Calculated properties

LiPd2Al4 in R-3m | DFT (r2SCAN) | 800 nm reflectivity contrast between light polarizations: 1 points